## delafossite YCuO2 (space group R-3m), Pb replacing Y, 1 out of 7
TM results
remark: doubtful: it includes the strain energy of another functional's geometry
ΔE_sub: 7.0 eV

## Ti3SnC (space group C2/m), W substituting for Ti (site 2 of 2), 1 in 18
HSE06 hybrid DFT results
ΔE_sub: 1.6 eV

## NiZn13 (space group C2/m), (100) surface, 10.4 Å film
HSE06 hybrid DFT results
remark: doubtful: it includes the strain energy of another functional's geometry
γ_surf: 0.9 J/m2

## Mg2RhNiSb2 (space group Ibam), (010) facet, 18.6 Å thin film
DFT (PBEsol) results
γ_surf: 0.7 J/m2

## Rh2O3(II)-type Ga2O3, (010) facet, 10.0 Å thin film
HSE06 hybrid DFT results
CBM depth below vacuum: 5.0 eV
experiment: Ga2O3 (C2/m): electron affinity 4 eV (approximate)

## Sc3InS (space group Pm-3m), neutral Sc vacancy, 40-site supercell, all Δμ = 0 relative to the elemental phases
DFT (PBEsol) results
remark: doubtful
ΔE_f: 1.2 eV

## Ca4YSe5 (space group I4/m)
DFT (PBEsol) results
elastic stiffness c33: 141.8 GPa
elastic stiffness c44: 27.71 GPa
Hill-averaged Poisson ratio: 0.232
longitudinal sound speed in the polycrystalline material: 5.011 km s⁻¹
isotropic aggregate V_S: 2.960 km s⁻¹
Debye temperature derived from elastic moduli: 336.0 K

## In2Al2P3As (space group P3m1), (11-20) facet, 10.1 Å thin film
r2SCAN meta-GGA results
ionisation energy: 5.6 eV

## LaAu4Ga3 (space group P4/mmm)
HSE06 hybrid DFT results
average DOS within approximately ±0.4 eV of the Fermi level: 0.366 states/eV per atom

## RhZn2Ga (space group P4/mmm), Ag replacing Rh, 1 out of 8
SG4 results
average DOS within approximately ±0.4 eV of the Fermi level: 0.342 states/eV per atom

## Ir2Si (space group Pnma), Pt replacing Ir (site 1 of 2), 1 out of 16
r2SCAN meta-GGA results
ΔE_sub: 0.0 eV

## FeP4, (110) film, about 9 Å thick, with Sb for the outermost P
DFT (PBEsol) results
average nearest-neighbor distance: 2.225 Å
thickness d from the bottommost to the topmost atom: 8.733 Å
nearest-neighbour distance from a substitution site to the rest of the slab: 2.443 Å

## Si7Ge4Sn3 (space group Cm)
PBE0-1/3 results
calculated widest DOS gap near the Fermi level E_F: 2.114 eV
calculated E_gap (HOMO-LUMO): 2.114 eV

## Sr3SbO6 (space group R-3)
r²SCAN+D3(BJ)-ATM+SOC results
average DOS within approximately ±0.4 eV of the Fermi level: 0.835 states/eV per atom

## LuAlO3 (space group Imma), neutral Lu vacancy, 40-atom supercell
r2SCAN meta-GGA results
mean radial shift ⟨Δr⟩ of the defect's first neighbours (negative if inward): 0.144 Å
maximum change in position of a host atom: 0.165 Å

## BaNiAuP (space group P4/nmm), (101) facet, 11.0 Å thin film
DFT (PBEsol) results
work function φ: 3.1 eV

## Au7In6Sb2 (space group P-3m1), neutral Au vacancy (site 2 of 4), 45-site supercell, all Δμ = 0 relative to the elemental phases
HSE06 hybrid DFT results
remark: doubtful: it includes the strain energy of another functional's geometry
ΔE_f: 0.5 eV

## Y3Pt2Ga4 (space group C2/m), (001) facet, 15.4 Å thin film
r2SCAN meta-GGA results
average DOS within approximately ±0.2 eV of the Fermi level: 0.514 states/eV per atom

## IrCuIn4 (space group P4/mmm), neutral Cu vacancy, 24-atom cell
DFT (PBEsol) results
average DOS within approximately ±0.4 eV of the Fermi level: 0.454 states/eV per atom

## RuPt14Pd (space group P4/mmm), neutral antisite Pd on the Pt sublattice (site 5 of 5), 32-atom supercell
r2SCAN meta-GGA results
average DOS within approximately ±0.4 eV of the Fermi level: 1.422 states/eV per atom

## Mg3HfIn4 (space group C2/m), Sn substituting for In, 1 in 16
vdW-DF-cx results
remark: doubtful: it includes the strain energy of another functional's geometry
ΔE_sub: -0.1 eV

## La2Sb (space group Pnma), (001) surface, 10.5 Å film
HSE06 hybrid DFT results
average DOS within approximately ±0.2 eV of the Fermi level: 0.872 states/eV per atom

## Ba4Cu3O6Se (space group Im-3m)
r2SCAN meta-GGA results
unit-cell parameter a: 7.844 Å

## Cd3Zn2S2Te3 (space group Imm2), (100) facet, 6.4 Å thin film
HISS results
remark: doubtful: it includes the strain energy of another functional's geometry
γ_surf: 0.3 J/m2